Relaxed structures from a DFT study of interstitial O near the interface of SiO2 on 4H-SiC(11-20)

They can include metastable forms and reference structures, such as a clean host or a free molecule. Learned potentials proposed many of the starting structures, and made any amorphous part.

A periodic cell (C80H4O58Si106), relaxed in r2SCAN:
248
Lattice="10.6618 0 0 0 10.0772 0 0.455 0.5969 26.1351" pbc="T T T"
C 8.129 2.097 0.478
Si 2.853 0.136 0.587
Si 8.168 0.192 0.596
C 2.855 2.059 0.57
C 4.586 7.059 0.643
Si 6.376 7.608 0.639
C 6.468 9.502 0.568
Si 4.599 5.171 0.707
C 10.083 7.192 0.685
C 1.135 9.487 0.705
Si 1.05 2.613 0.753
Si 6.358 2.705 0.75
C 0.96 4.506 0.763
C 6.363 4.577 0.8
Si 9.948 5.324 0.759
Si 1.208 7.642 0.85
Si 5.502 0.136 2.133
Si 9.044 2.707 2.112
C 9.071 9.628 2.061
Si 0.178 0.148 2.158
C 0.146 2.032 2.242
C 5.491 2.024 2.247
Si 3.726 2.655 2.173
C 3.711 4.537 2.23
C 9.046 4.594 2.245
C 7.296 7.095 2.207
Si 3.753 7.696 2.229
Si 9.081 7.742 2.175
C 3.74 9.601 2.157
Si 1.935 5.138 2.274
Si 7.27 5.207 2.296
C 2.016 7.006 2.338
Si 8.189 0.152 3.566
Si 2.874 0.157 3.703
C 2.818 2.049 3.73
C 8.159 2.048 3.69
C 9.952 7.063 3.73
C 1.138 9.578 3.669
C 6.405 9.609 3.719
Si 1.024 2.66 3.784
Si 6.379 2.665 3.778
C 1.035 4.538 3.809
C 6.368 4.563 3.809
Si 4.592 5.191 3.779
Si 9.923 5.165 3.793
C 4.629 7.095 3.771
Si 1.072 7.692 3.784
Si 6.402 7.727 3.757
C 9.239 9.475 4.913
Si 0.268 0.128 5.19
Si 5.498 0.187 5.301
C 0.132 2.019 5.314
C 5.482 2.079 5.332
Si 8.984 2.602 5.342
Si 3.691 2.686 5.292
C 9.015 4.545 5.338
C 3.688 4.579 5.318
Si 1.911 5.199 5.335
Si 7.242 5.205 5.344
C 1.924 7.101 5.34
C 7.258 7.117 5.321
Si 3.706 7.734 5.303
Si 9.056 7.661 5.26
C 3.713 9.623 5.287
O 8.606 0.323 5.765
Si 2.788 0.18 6.836
C 2.785 2.075 6.84
C 1 9.624 6.836
Si 0.998 2.686 6.859
Si 6.288 2.766 6.907
C 1.009 4.58 6.872
C 6.317 4.635 6.884
Si 4.551 5.241 6.863
Si 9.894 5.212 6.871
C 4.566 7.13 6.854
C 9.897 7.122 6.858
Si 1.016 7.736 6.863
Si 6.349 7.749 6.867
C 6.27 9.637 6.92
C 8.032 2.222 7.006
Si 7.908 0.361 7.195
Si 5.373 0.196 8.44
Si 10.753 0.209 8.389
C 5.406 2.094 8.437
C 10.754 2.101 8.418
Si 3.64 2.713 8.399
C 3.662 4.602 8.404
C 9.009 4.644 8.435
Si 1.887 5.226 8.415
Si 7.222 5.246 8.42
C 1.89 7.122 8.409
C 7.226 7.136 8.407
Si 3.664 7.746 8.39
Si 8.996 7.755 8.403
C 3.623 9.633 8.409
Si 8.985 2.776 8.47
C 8.973 9.649 8.47
C 2.749 2.088 9.931
Si 4.556 5.232 9.945
C 4.562 7.127 9.919
C 9.896 7.148 9.948
Si 1.004 7.762 9.946
Si 6.337 7.761 9.941
C 0.969 9.654 9.946
Si 2.742 10.272 9.945
C 8.09 2.102 9.991
Si 0.979 2.719 9.972
Si 6.31 2.719 9.976
C 1.002 4.607 9.964
C 6.334 4.608 9.958
Si 9.896 5.258 9.959
C 6.307 9.653 9.964
Si 8.092 10.281 10.014
C 5.411 2.099 11.519
C 10.742 2.111 11.54
Si 3.635 2.71 11.463
Si 8.974 2.728 11.517
C 3.669 4.593 11.484
C 9.009 4.617 11.491
Si 1.902 5.24 11.5
Si 7.23 5.24 11.493
C 1.899 7.135 11.479
C 7.252 7.137 11.468
Si 3.674 7.743 11.451
Si 9.023 7.767 11.495
C 3.641 9.634 11.483
C 8.976 9.651 11.524
Si 5.405 10.284 11.499
Si 10.75 10.289 11.505
C 2.706 2.065 12.945
C 4.621 7.067 12.922
C 8.054 2.08 13.046
C 6.351 4.602 13.048
Si 4.57 5.189 13.03
Si 9.923 5.263 13.007
C 9.926 7.144 13.038
Si 1.045 7.774 13.035
Si 6.356 7.77 12.981
C 0.968 9.649 13.039
C 6.273 9.661 13.028
Si 2.733 10.262 13.021
Si 8.051 10.26 13.049
Si 6.3 2.72 13.077
Si 0.99 2.755 13.091
C 1.054 4.652 13.075
Si 3.829 7.709 14.422
Si 3.536 2.624 14.471
Si 8.947 2.762 14.488
C 9.01 4.641 14.517
Si 7.259 5.33 14.527
C 7.235 7.189 14.526
C 3.691 9.551 14.512
C 8.959 9.588 14.522
Si 10.671 10.245 14.549
C 5.324 2.068 14.602
C 10.694 2.066 14.617
C 3.696 4.528 14.616
Si 1.965 5.356 14.625
C 2.048 7.235 14.552
Si 8.994 7.732 14.566
Si 5.416 10.25 14.62
H 8.48 9.959 15.437
H 2.837 2.113 15.664
O 4.729 7.285 15.757
O 3.033 9.5 15.84
O 5.438 2.724 15.915
O 6.406 5.035 15.889
O 0.935 5.086 15.854
O 9.673 6.952 15.892
O 0.538 9.489 15.899
O 6.166 9.489 15.873
O 8.432 2.369 16.012
O 0.322 2.461 16.022
Si 4.957 4.316 16.018
Si 9.99 5.342 15.954
Si 6.265 7.841 15.996
Si 1.759 8.426 15.986
Si 9.674 2.829 16.982
O 9.586 4.449 17.261
O 6.921 7.492 17.441
O 1.648 7.6 17.358
O 4.322 4.646 17.453
O 9.696 2.07 18.37
Si 7.167 8.133 18.921
Si 4.545 4.261 18.999
Si 1.743 7.781 18.957
O 8.618 8.873 18.954
O 3.331 7.999 19.207
O 5.864 9.076 19.157
O 4.027 2.772 19.259
O 6.116 4.314 19.349
O 0.652 8.919 19.353
O 3.668 10.399 19.624
O 1.403 6.466 19.848
Si 9.312 2.092 19.937
O 3.731 5.266 19.94
Si 4.408 9.01 19.854
Si 9.846 9.192 19.988
O 7.756 2.427 20.15
O 7.204 7.086 20.143
Si 3.3 1.733 20.231
O 1.715 2.021 20.232
O 9.69 0.637 20.479
Si 6.877 3.683 20.635
O 10.153 3.182 20.774
Si 2.453 5.691 20.822
Si 0.989 2.969 21.321
O 7.757 4.85 21.302
O 1.711 4.407 21.441
O 9.732 8.348 21.35
O 4.604 8.629 21.41
Si 7.185 6.33 21.573
O 5.81 3.245 21.744
O 3.727 1.776 21.786
O 3.02 6.606 22.037
O 5.662 6.322 22.134
Si 4.428 7.343 22.375
Si 5.015 2.191 22.651
O 8.115 6.973 22.727
O 1.042 2.26 22.787
Si 9.004 8.319 22.785
O 5.922 0.905 22.945
O 8.01 9.556 23.069
Si 7.22 0.639 23.875
O 8.091 2.015 23.886
O 4.468 7.861 23.9
O 10.166 8.238 23.916
O 4.559 2.872 24.03
O 10.069 3.749 24.024
Si 0.884 3.105 24.155
O 2.249 3.995 24.332
O 7.61 4.547 24.408
Si 8.663 3.288 24.711
Si 3.666 3.646 25.112
Si 10.338 8.955 25.349
O 6.503 10.445 25.336
O 7.485 7.395 25.449
Si 4.005 8.326 25.361
O 3.919 9.966 25.448
O 9.178 10.097 25.397
O 4.344 5.075 25.52
Si 7.793 5.771 25.487
O 1.005 9.929 25.485
O 0.782 2.427 25.627
H 6.03 2.861 25.731
O 9.401 5.613 25.662
O 2.516 7.714 25.672
H 1.945 5.504 26.032

A periodic cell (C80H4O58Si106), relaxed in r2SCAN:
248
Lattice="10.6618 0 0 0 10.0772 0 0.455 0.5969 26.1351" pbc="T T T"
C 8.111 2.113 0.514
Si 2.813 0.155 0.607
C 2.831 2.077 0.576
C 4.562 7.076 0.645
Si 6.353 7.623 0.649
C 6.428 9.518 0.603
Si 8.128 0.211 0.703
Si 4.58 5.187 0.705
C 10.058 7.22 0.727
C 1.094 9.513 0.738
Si 1.026 2.631 0.759
Si 6.338 2.723 0.759
C 0.94 4.527 0.758
C 6.346 4.595 0.803
Si 9.929 5.35 0.771
Si 1.184 7.669 0.864
Si 9.029 2.728 2.129
Si 5.458 0.149 2.151
Si 0.135 0.17 2.208
C 5.471 2.037 2.249
Si 3.705 2.667 2.176
C 3.694 4.551 2.225
C 7.281 7.107 2.209
Si 3.728 7.711 2.234
Si 9.056 7.77 2.221
C 3.684 9.615 2.181
C 9.023 9.657 2.219
C 0.126 2.052 2.251
C 9.036 4.619 2.256
Si 1.919 5.159 2.265
Si 7.259 5.223 2.296
C 1.992 7.03 2.344
Si 2.811 0.166 3.734
C 2.803 2.057 3.729
C 8.143 2.086 3.717
C 1.037 9.608 3.742
C 6.368 9.616 3.715
Si 8.138 0.195 3.75
Si 1.018 2.674 3.786
Si 6.361 2.681 3.776
C 1.024 4.553 3.791
C 6.361 4.571 3.802
Si 4.591 5.197 3.767
Si 9.919 5.209 3.796
C 4.627 7.097 3.757
C 9.924 7.114 3.774
Si 1.048 7.718 3.795
Si 6.39 7.732 3.751
Si 0.153 0.146 5.305
Si 5.474 0.169 5.275
C 0.144 2.061 5.331
C 5.473 2.059 5.31
Si 3.691 2.679 5.286
Si 9.031 2.687 5.293
C 3.705 4.565 5.3
C 9.023 4.573 5.323
Si 1.941 5.206 5.287
Si 7.247 5.207 5.329
C 1.959 7.065 5.282
C 7.257 7.106 5.304
Si 3.713 7.724 5.285
Si 9.029 7.734 5.308
C 3.703 9.614 5.277
C 9.022 9.627 5.297
Si 8.141 0.172 6.842
C 2.784 2.068 6.824
C 1.052 4.656 6.819
Si 4.575 5.205 6.845
Si 9.91 5.215 6.848
C 4.58 7.103 6.834
C 9.909 7.093 6.844
Si 1.064 7.612 6.805
Si 6.352 7.736 6.833
C 1.069 9.43 6.761
C 6.357 9.623 6.829
Si 2.788 10.225 6.819
C 8.138 2.072 6.853
Si 6.347 2.687 6.855
Si 1.024 2.78 6.851
C 6.351 4.577 6.862
O 0.444 1.278 7.917
Si 0.16 9.839 8.336
C 5.45 2.068 8.396
Si 3.666 2.683 8.37
Si 8.935 2.796 8.409
C 3.688 4.572 8.39
C 8.984 4.654 8.401
Si 1.921 5.215 8.4
Si 7.213 5.235 8.398
C 1.925 7.093 8.4
C 7.216 7.112 8.38
Si 3.692 7.729 8.373
Si 8.994 7.682 8.385
C 3.678 9.62 8.374
C 8.998 9.566 8.385
Si 5.457 10.252 8.374
C 10.752 2.532 8.475
C 2.76 2.069 9.909
C 8.1 2.075 9.935
Si 6.324 2.693 9.947
C 6.348 4.583 9.942
Si 4.573 5.21 9.933
Si 9.904 5.233 9.941
C 4.581 7.106 9.907
C 9.913 7.112 9.932
Si 6.353 7.741 9.92
C 6.342 9.629 9.92
Si 2.775 10.248 9.911
Si 8.126 10.252 9.919
Si 1.026 2.804 10.037
C 1.038 4.66 9.986
Si 1.043 7.684 9.96
C 1.012 9.567 9.953
Si 3.656 2.687 11.447
C 7.273 7.116 11.447
Si 3.704 7.73 11.441
C 5.43 2.077 11.493
C 10.769 2.092 11.54
Si 8.994 2.699 11.475
C 3.691 4.571 11.475
C 9.027 4.587 11.469
Si 1.937 5.243 11.517
Si 7.248 5.217 11.472
C 1.938 7.117 11.496
Si 9.043 7.748 11.469
C 3.67 9.619 11.457
C 9 9.636 11.463
Si 5.436 10.264 11.46
Si 10.775 10.264 11.477
C 2.728 2.046 12.932
C 4.646 7.048 12.912
C 8.075 2.059 13.008
Si 6.322 2.699 13.05
C 6.373 4.582 13.031
Si 4.593 5.17 13.018
Si 9.944 5.242 12.986
C 9.948 7.126 13.014
Si 1.068 7.76 13.032
Si 6.379 7.75 12.963
C 0.991 9.634 13.02
C 6.298 9.641 12.995
Si 2.759 10.244 12.999
Si 8.076 10.24 12.998
Si 1.011 2.734 13.094
C 1.075 4.633 13.074
Si 3.852 7.69 14.412
Si 3.561 2.605 14.456
Si 8.964 2.742 14.458
C 9.03 4.622 14.494
Si 7.281 5.311 14.51
C 2.069 7.217 14.55
C 7.256 7.171 14.51
Si 9.015 7.713 14.541
C 3.715 9.532 14.491
C 8.981 9.569 14.479
Si 10.69 10.23 14.527
C 5.349 2.05 14.579
C 10.71 2.048 14.612
C 3.719 4.51 14.606
Si 1.985 5.337 14.624
Si 5.442 10.231 14.591
H 8.488 9.946 15.383
H 2.862 2.094 15.65
O 4.753 7.272 15.748
O 3.052 9.492 15.818
O 6.194 9.475 15.847
O 5.465 2.704 15.893
O 6.429 5.018 15.874
O 0.953 5.065 15.852
Si 10.006 5.323 15.935
O 9.694 6.934 15.867
O 0.552 9.474 15.878
O 0.322 2.437 16.021
O 8.433 2.352 15.978
Si 4.982 4.296 16.005
Si 6.29 7.827 15.983
Si 1.778 8.418 15.976
Si 9.664 2.813 16.963
O 9.585 4.434 17.238
O 4.35 4.626 17.441
O 6.942 7.488 17.434
O 1.654 7.608 17.357
O 9.657 2.064 18.358
Si 7.171 8.123 18.921
Si 4.554 4.273 18.997
Si 1.737 7.787 18.957
O 8.617 8.871 18.972
O 5.865 9.06 19.148
O 3.32 8.02 19.214
O 4.005 2.801 19.282
O 6.124 4.31 19.358
O 0.643 8.918 19.363
O 3.702 10.42 19.614
O 1.403 6.466 19.841
Si 9.307 2.103 19.932
O 3.751 5.307 19.916
Si 4.412 9.018 19.852
Si 9.842 9.202 20.005
O 7.203 7.079 20.148
Si 3.3 1.736 20.24
O 1.71 1.994 20.241
O 7.755 2.432 20.18
O 9.694 0.652 20.48
O 10.164 3.2 20.745
Si 6.872 3.688 20.655
Si 2.466 5.698 20.806
Si 0.991 2.972 21.31
O 7.746 4.856 21.328
O 1.744 4.396 21.413
O 9.729 8.381 21.383
O 4.604 8.642 21.411
Si 7.18 6.34 21.588
O 3.719 1.771 21.797
O 5.794 3.252 21.753
O 3.019 6.612 22.029
O 5.659 6.343 22.154
Si 4.418 7.361 22.381
Si 5.001 2.199 22.664
O 8.111 6.99 22.738
O 1.019 2.283 22.785
Si 8.993 8.34 22.814
O 5.913 0.918 22.97
O 8.001 9.572 23.121
Si 7.202 0.657 23.911
O 8.088 2.021 23.918
O 4.435 7.888 23.903
O 4.54 2.882 24.039
O 10.052 3.767 24.041
O 10.141 8.268 23.959
Si 0.867 3.121 24.159
O 2.233 4.01 24.331
O 7.601 4.556 24.425
Si 8.653 3.298 24.738
Si 3.646 3.66 25.117
Si 3.976 8.348 25.368
Si 10.312 8.975 25.395
O 6.485 10.466 25.369
O 4.328 5.09 25.519
Si 7.777 5.79 25.493
O 7.46 7.415 25.454
O 0.98 9.948 25.509
O 3.884 9.987 25.468
O 9.161 10.112 25.516
O 0.767 2.442 25.63
H 6.023 2.878 25.732
O 9.386 5.646 25.669
O 2.485 7.739 25.682
H 1.917 5.519 26.019

A periodic cell (C80H4O58Si106, charge -1, net moment 1 μB), relaxed in r2SCAN:
248
Lattice="10.6618 0 0 0 10.0772 0 0.455 0.5969 26.1351" pbc="T T T"
C 8.136 2.092 0.499
Si 2.846 0.128 0.576
C 2.856 2.053 0.562
C 4.591 7.05 0.633
Si 6.382 7.6 0.641
C 6.462 9.495 0.581
Si 8.159 0.187 0.684
Si 4.604 5.162 0.702
C 10.085 7.199 0.709
C 1.121 9.487 0.672
Si 1.052 2.611 0.751
Si 6.363 2.701 0.753
C 0.964 4.505 0.755
C 6.37 4.572 0.798
Si 9.953 5.328 0.77
Si 1.213 7.642 0.85
Si 0.166 0.145 2.132
Si 5.496 0.126 2.131
Si 9.054 2.707 2.124
C 3.725 9.59 2.139
C 0.151 2.029 2.233
C 5.496 2.014 2.237
Si 3.729 2.641 2.168
C 3.716 4.524 2.218
C 7.307 7.085 2.198
Si 3.757 7.685 2.223
Si 9.083 7.75 2.212
C 9.056 9.637 2.191
C 9.058 4.599 2.252
Si 1.942 5.132 2.271
Si 7.28 5.202 2.296
C 2.019 7 2.329
C 1.079 9.569 3.621
Si 2.851 0.138 3.689
Si 8.178 0.177 3.734
C 2.824 2.032 3.715
C 8.165 2.069 3.704
C 4.65 7.069 3.743
Si 6.417 7.712 3.747
C 6.419 9.596 3.684
Si 1.038 2.651 3.784
Si 6.383 2.664 3.771
C 1.04 4.53 3.797
C 6.379 4.553 3.798
Si 4.605 5.172 3.768
Si 9.935 5.19 3.801
C 9.943 7.095 3.767
Si 1.071 7.684 3.78
Si 0.185 0.119 5.138
Si 5.534 0.152 5.245
C 3.798 9.579 5.194
C 0.153 2.01 5.303
C 5.493 2.046 5.298
Si 3.705 2.661 5.283
Si 9.046 2.668 5.295
C 3.71 4.548 5.302
C 9.04 4.562 5.325
Si 1.928 5.155 5.334
Si 7.262 5.194 5.334
C 1.959 7.049 5.3
C 7.274 7.093 5.302
Si 3.737 7.695 5.276
Si 9.048 7.723 5.315
C 9.057 9.613 5.283
C 1.229 9.479 6.501
Si 2.932 10.202 6.723
C 2.814 2.022 6.813
C 8.146 2.071 6.85
C 4.593 7.096 6.833
Si 1.059 7.659 6.826
Si 6.373 7.734 6.84
C 6.373 9.621 6.818
Si 8.163 0.168 6.852
Si 0.992 2.576 6.924
Si 6.361 2.679 6.855
C 1.028 4.529 6.873
C 6.358 4.573 6.863
Si 4.582 5.198 6.851
Si 9.92 5.197 6.871
C 9.927 7.1 6.855
O 0.726 0.337 7.43
C 5.455 2.067 8.395
Si 3.669 2.674 8.37
Si 8.962 2.762 8.435
C 3.683 4.571 8.387
C 8.989 4.631 8.405
Si 1.904 5.201 8.409
Si 7.223 5.237 8.404
C 1.908 7.105 8.399
C 7.234 7.12 8.388
Si 3.684 7.73 8.373
Si 9.018 7.744 8.395
C 3.676 9.614 8.353
C 8.941 9.608 8.423
Si 5.461 10.249 8.375
C 10.701 2.235 8.559
Si 10.545 0.371 8.826
C 2.76 2.076 9.911
C 6.337 4.592 9.943
Si 4.563 5.217 9.933
Si 9.901 5.241 9.943
C 4.569 7.11 9.906
C 9.905 7.128 9.942
Si 1.021 7.749 9.947
Si 6.345 7.748 9.922
C 6.313 9.635 9.942
Si 2.761 10.25 9.912
C 8.074 2.092 9.962
Si 6.312 2.703 9.956
Si 0.991 2.765 10.026
C 1.027 4.634 9.984
C 1.01 9.614 10.038
Si 8.104 10.271 9.966
Si 3.642 2.694 11.447
Si 3.68 7.741 11.434
C 5.416 2.086 11.502
Si 8.979 2.71 11.493
C 3.677 4.58 11.477
C 9.015 4.6 11.477
Si 1.918 5.249 11.511
Si 7.235 5.226 11.474
C 1.912 7.129 11.49
C 7.255 7.119 11.452
Si 9.025 7.758 11.485
C 3.654 9.628 11.468
C 8.966 9.63 11.516
Si 5.412 10.27 11.474
Si 10.739 10.285 11.523
C 10.751 2.111 11.577
C 2.712 2.055 12.936
C 4.628 7.058 12.913
C 8.058 2.064 13.032
C 6.358 4.589 13.037
Si 4.579 5.181 13.016
Si 9.932 5.253 12.993
C 9.934 7.133 13.03
Si 1.051 7.773 13.034
Si 6.364 7.761 12.961
C 6.277 9.65 13.014
Si 8.056 10.238 13.033
Si 2.738 10.251 13.005
Si 0.996 2.748 13.109
Si 6.307 2.705 13.056
C 1.064 4.646 13.083
C 0.972 9.645 13.073
Si 3.835 7.7 14.409
Si 3.545 2.614 14.455
Si 8.951 2.749 14.473
C 9.016 4.63 14.505
Si 7.266 5.321 14.511
C 7.241 7.18 14.513
C 3.699 9.542 14.499
C 8.965 9.582 14.522
C 5.33 2.057 14.586
C 10.7 2.058 14.635
C 3.704 4.52 14.609
Si 1.97 5.35 14.624
C 2.054 7.227 14.555
Si 9 7.726 14.55
Si 5.421 10.24 14.597
Si 10.679 10.235 14.567
H 8.478 9.948 15.432
H 2.847 2.111 15.655
O 4.735 7.28 15.752
O 3.029 9.505 15.825
O 5.455 2.714 15.901
O 6.415 5.031 15.88
O 0.939 5.078 15.858
Si 9.992 5.334 15.94
O 9.673 6.943 15.884
O 0.531 9.479 15.931
O 6.172 9.484 15.861
O 8.424 2.367 16.002
O 0.316 2.452 16.045
Si 4.968 4.305 15.998
Si 6.272 7.836 15.975
Si 1.762 8.425 15.976
Si 9.658 2.831 16.975
O 9.579 4.45 17.255
O 4.34 4.627 17.445
O 6.925 7.495 17.431
O 1.665 7.598 17.356
O 9.659 2.076 18.37
Si 1.749 7.769 18.95
Si 7.17 8.129 18.909
Si 4.559 4.246 18.986
O 8.621 8.87 18.964
O 3.336 7.979 19.222
O 5.868 9.072 19.159
O 4.053 2.753 19.258
O 6.128 4.304 19.353
O 0.657 8.903 19.364
O 3.658 10.383 19.616
O 1.407 6.448 19.835
Si 9.31 2.09 19.939
O 3.736 5.242 19.931
Si 4.41 9.001 19.852
Si 9.852 9.188 19.993
O 7.207 7.077 20.131
Si 3.31 1.722 20.224
O 1.728 2.025 20.226
O 7.755 2.413 20.188
O 9.706 0.637 20.476
Si 6.878 3.679 20.647
O 10.161 3.18 20.767
Si 2.46 5.681 20.808
Si 0.995 2.967 21.316
O 7.76 4.849 21.307
O 1.716 4.404 21.441
O 9.735 8.358 21.366
O 4.61 8.633 21.412
Si 7.185 6.33 21.565
O 3.74 1.755 21.779
O 5.802 3.254 21.751
O 3.024 6.603 22.019
O 5.66 6.32 22.12
Si 4.428 7.342 22.37
Si 5.017 2.186 22.652
O 8.105 6.982 22.721
O 1.046 2.258 22.78
Si 9.001 8.321 22.798
O 5.938 0.91 22.948
O 8.024 9.564 23.1
Si 7.225 0.647 23.893
O 8.111 2.01 23.9
O 4.466 7.851 23.894
O 10.148 8.233 23.94
O 4.554 2.858 24.029
O 10.077 3.746 24.029
Si 0.892 3.101 24.153
O 2.256 3.993 24.322
O 7.628 4.54 24.413
Si 8.679 3.281 24.732
Si 3.668 3.64 25.114
O 6.515 10.445 25.347
O 7.489 7.392 25.443
Si 4.006 8.317 25.359
Si 10.341 8.948 25.37
O 1.026 9.902 25.438
O 3.917 9.958 25.434
O 4.355 5.067 25.51
Si 7.802 5.768 25.492
O 9.204 10.1 25.494
O 0.793 2.418 25.619
H 6.05 2.862 25.72
O 9.411 5.618 25.665
O 2.518 7.704 25.669
H 1.946 5.505 26.024

A periodic cell (C80H4O58Si106, charge -1, net moment 1 μB), relaxed in r2SCAN:
248
Lattice="10.6618 0 0 0 10.0772 0 0.455 0.5969 26.1351" pbc="T T T"
C 8.116 2.106 0.51
Si 2.82 0.146 0.607
C 2.836 2.071 0.574
C 4.568 7.069 0.643
C 6.434 9.512 0.601
Si 8.134 0.202 0.703
Si 4.585 5.18 0.709
C 10.063 7.214 0.721
Si 6.359 7.616 0.652
C 1.098 9.507 0.727
Si 1.031 2.625 0.763
Si 6.343 2.716 0.762
C 0.945 4.521 0.757
C 6.351 4.588 0.803
Si 9.934 5.344 0.774
Si 1.19 7.662 0.866
Si 9.034 2.721 2.133
Si 5.464 0.142 2.152
Si 0.141 0.16 2.203
C 0.131 2.044 2.248
C 5.476 2.03 2.247
Si 3.71 2.66 2.18
C 3.699 4.544 2.224
C 7.287 7.1 2.206
Si 3.733 7.704 2.238
Si 9.063 7.764 2.223
C 3.691 9.609 2.175
C 9.029 9.65 2.212
C 9.041 4.613 2.255
Si 1.924 5.153 2.27
Si 7.264 5.217 2.299
C 1.997 7.023 2.342
Si 2.814 0.157 3.736
C 2.807 2.05 3.727
C 8.147 2.079 3.712
C 1.041 9.6 3.726
C 6.377 9.61 3.708
Si 8.147 0.187 3.753
Si 1.022 2.668 3.79
Si 6.366 2.674 3.778
C 1.029 4.546 3.79
C 6.365 4.564 3.8
Si 4.595 5.191 3.771
Si 9.925 5.204 3.799
C 4.631 7.091 3.755
C 9.929 7.108 3.77
Si 1.055 7.712 3.803
Si 6.394 7.727 3.756
Si 0.168 0.142 5.3
Si 5.48 0.157 5.273
C 0.147 2.054 5.325
C 5.478 2.051 5.306
Si 3.696 2.673 5.289
Si 9.036 2.681 5.293
C 3.709 4.559 5.299
C 9.028 4.565 5.319
Si 1.942 5.2 5.296
Si 7.254 5.203 5.331
C 1.959 7.059 5.289
C 7.262 7.1 5.3
Si 3.713 7.718 5.289
Si 9.035 7.729 5.311
C 3.715 9.607 5.268
C 9.028 9.624 5.295
C 1.098 9.442 6.715
C 2.794 2.061 6.822
C 8.141 2.071 6.846
C 1.054 4.633 6.823
Si 4.582 5.202 6.846
Si 9.916 5.209 6.848
C 4.588 7.099 6.832
C 9.91 7.081 6.83
Si 1.054 7.632 6.829
Si 6.362 7.732 6.837
C 6.358 9.618 6.821
Si 2.792 10.222 6.809
Si 8.14 0.173 6.851
Si 1.024 2.748 6.862
Si 6.355 2.682 6.854
C 6.357 4.573 6.86
O 0.446 1.227 7.913
Si 0.168 9.742 8.33
C 5.459 2.062 8.394
Si 3.674 2.678 8.368
Si 8.945 2.78 8.409
C 3.696 4.564 8.387
C 8.993 4.641 8.399
Si 1.927 5.21 8.398
Si 7.225 5.238 8.396
C 1.94 7.082 8.395
C 7.236 7.111 8.378
Si 3.695 7.726 8.371
Si 9.042 7.713 8.384
C 3.681 9.618 8.371
C 8.972 9.587 8.383
Si 5.463 10.245 8.373
C 10.755 2.481 8.478
C 2.771 2.069 9.907
C 8.102 2.076 9.939
Si 6.33 2.69 9.945
C 6.353 4.581 9.94
Si 4.578 5.209 9.927
Si 9.908 5.231 9.939
C 4.587 7.103 9.903
C 9.909 7.101 9.944
Si 1.024 7.715 9.92
Si 6.361 7.739 9.912
C 6.342 9.625 9.925
Si 2.773 10.248 9.917
Si 8.125 10.254 9.907
Si 1.028 2.788 10.03
C 1.04 4.646 9.98
C 1.03 9.59 9.981
Si 3.66 2.685 11.441
C 7.275 7.113 11.447
Si 3.701 7.727 11.431
C 5.434 2.072 11.492
C 10.771 2.094 11.544
Si 8.998 2.697 11.473
C 3.694 4.568 11.471
C 9.029 4.582 11.47
Si 1.937 5.246 11.505
Si 7.253 5.216 11.467
C 1.934 7.117 11.481
Si 9.047 7.747 11.463
C 3.677 9.615 11.46
C 9.005 9.637 11.46
Si 5.439 10.255 11.458
Si 10.789 10.267 11.473
C 2.73 2.043 12.929
C 4.647 7.045 12.908
C 8.078 2.055 13.01
Si 6.325 2.695 13.044
C 6.375 4.579 13.03
Si 4.595 5.169 13.009
Si 9.947 5.241 12.979
C 9.951 7.124 13.014
Si 6.38 7.749 12.954
Si 1.071 7.758 13.017
C 0.993 9.631 13.03
C 6.304 9.639 12.997
Si 2.76 10.239 12.991
Si 8.083 10.235 12.992
Si 1.013 2.733 13.089
C 1.078 4.631 13.07
Si 3.563 2.602 14.448
Si 3.854 7.688 14.404
Si 8.968 2.739 14.454
C 9.033 4.619 14.493
Si 7.283 5.31 14.503
C 2.071 7.216 14.545
C 7.26 7.169 14.506
Si 9.019 7.713 14.535
C 3.719 9.53 14.488
C 8.984 9.568 14.481
Si 10.695 10.224 14.527
C 5.351 2.047 14.576
C 10.714 2.045 14.612
C 3.72 4.507 14.602
Si 1.985 5.337 14.614
Si 5.446 10.229 14.585
H 8.489 9.943 15.383
H 2.869 2.095 15.648
O 4.754 7.27 15.746
O 0.956 5.066 15.849
O 3.054 9.491 15.817
O 6.194 9.474 15.849
O 5.471 2.704 15.892
O 6.432 5.02 15.873
Si 10.009 5.323 15.927
O 9.694 6.933 15.869
O 0.553 9.475 15.89
O 0.328 2.435 16.025
O 8.437 2.353 15.98
Si 4.985 4.295 15.993
Si 6.292 7.825 15.971
Si 1.78 8.417 15.964
Si 9.669 2.816 16.957
O 9.592 4.436 17.238
O 4.356 4.623 17.436
O 6.939 7.489 17.431
O 1.663 7.607 17.352
O 9.659 2.069 18.357
Si 1.743 7.784 18.947
Si 7.174 8.122 18.913
Si 4.561 4.268 18.988
O 8.62 8.871 18.971
O 3.326 8.015 19.217
O 5.871 9.063 19.154
O 4.014 2.796 19.28
O 6.13 4.305 19.356
O 0.649 8.914 19.362
O 3.702 10.416 19.613
O 1.41 6.463 19.834
Si 9.313 2.102 19.928
O 3.758 5.3 19.912
Si 4.416 9.015 19.852
Si 9.848 9.2 20.001
O 7.207 7.076 20.139
Si 3.306 1.734 20.238
O 1.717 1.994 20.241
O 7.761 2.428 20.185
O 9.702 0.651 20.474
O 10.17 3.198 20.745
Si 6.876 3.685 20.654
Si 2.473 5.695 20.799
Si 0.997 2.971 21.311
O 7.75 4.856 21.323
O 1.748 4.396 21.407
O 9.735 8.38 21.379
O 4.606 8.642 21.412
Si 7.184 6.341 21.581
O 3.728 1.767 21.795
O 5.797 3.253 21.752
O 3.024 6.61 22.022
O 5.662 6.343 22.144
Si 4.422 7.359 22.381
Si 5.008 2.197 22.665
O 8.114 6.992 22.728
O 1.027 2.281 22.784
Si 8.998 8.341 22.811
O 5.923 0.918 22.965
O 8.007 9.574 23.11
Si 7.211 0.656 23.911
O 8.094 2.021 23.913
O 4.439 7.881 23.901
O 4.543 2.88 24.037
O 10.057 3.761 24.036
O 10.144 8.265 23.954
Si 0.874 3.119 24.16
O 2.241 4.006 24.325
O 7.609 4.553 24.421
Si 8.66 3.295 24.743
Si 3.651 3.654 25.122
Si 3.982 8.341 25.372
Si 10.317 8.97 25.394
O 6.492 10.459 25.363
O 4.335 5.084 25.516
Si 7.782 5.784 25.498
O 7.465 7.408 25.451
O 0.986 9.942 25.495
O 3.89 9.981 25.462
O 9.165 10.108 25.508
O 0.774 2.438 25.627
H 6.03 2.876 25.73
O 9.392 5.638 25.668
O 2.49 7.734 25.678
H 1.924 5.515 26.021
